Calculated properties

crystal, space group, case, theory, remark, result
Al4Ca, I4/mmm, -, LAK, not checked against measurements, ballistic conductance per unit area across the (001) plane 0.253 ×10¹⁵ S/m²; ballistic conductance per unit area across the (100) plane 0.437 ×10¹⁵ S/m²; ballistic conductance per unit area across the (110) plane 0.440 ×10¹⁵ S/m²; ballistic conductance per unit area across the (101) plane 0.416 ×10¹⁵ S/m²; ballistic conductance per unit area across the (111) plane 0.429 ×10¹⁵ S/m²; direction-averaged specific Sharvin conductance 0.381 ×10¹⁵ S/m²
hexagonal Ba3CrN3 (barium chromium nitride), "P6_3/m, hexagonal", r2SCAN structure, LAK, the structure isn't fully relaxed, ballistic conductance per unit area across the (0001) plane 0.129 ×10¹⁵ S/m²; ballistic conductance per unit area across the (10-10) plane 0.0132 ×10¹⁵ S/m²; ballistic conductance per unit area across the (11-20) plane 0.0131 ×10¹⁵ S/m²; ballistic conductance per unit area across the (10-11) plane 0.103 ×10¹⁵ S/m²
ScRh6P4, P-6, r2SCAN structure, LAK, -, ballistic conductance per unit area across the (0001) plane 0.366 ×10¹⁵ S/m²; ballistic conductance per unit area across the (10-10) plane 0.148 ×10¹⁵ S/m²; ballistic conductance per unit area across the (11-20) plane 0.152 ×10¹⁵ S/m²; ballistic conductance per unit area across the (10-11) plane 0.318 ×10¹⁵ S/m²
TaRuTe4, Pmn21, "r2SCAN structure, axes a < b < c", r2SCAN, "without dispersion, so weakly bound layers or chains may lie too far apart", ballistic conductance per unit area across the (001) plane 0.0614 ×10¹⁵ S/m²; ballistic conductance per unit area across the (100) plane 0.254 ×10¹⁵ S/m²; ballistic conductance per unit area across the (010) plane 0.0892 ×10¹⁵ S/m²; ballistic conductance per unit area across the (110) plane 0.245 ×10¹⁵ S/m²; ballistic conductance per unit area across the (101) plane 0.246 ×10¹⁵ S/m²; ballistic conductance per unit area across the (011) plane 0.0835 ×10¹⁵ S/m²